Task: estimate the DFT-PBEsol result for ZrGeSiO6 (space group P2, no. 3) (under 10 GPa pressure).
Answer: volume 16 A^3/atom

Q: What does DFT-PBEsol give for ordered Sn0.5Si0.5O2 (space group P2, no. 3) (ε_[010] = +2%, uniaxial)?
A: The orientationally averaged effective hole mass (harmonic average) is 4.928 mₑ, the strain energy is 0.299 meV per atom and the σ_uniaxial (tensile > 0) is 0.644 GPa.

Task: estimate the DFT-PBE result for Co4B3 (space group C2/c, no. 15) (remark: doubtful: it includes the strain energy of another functional's geometry).
Answer: heat of formation -0.3 eV atom⁻¹

Q: What does PBE+U give for K4CoGe2O7 (space group P-1, no. 2)?
A: The cell parameter a is 6.274 Å, the unit cell dimension b is 7.029 Å and the c is 7.167 Å.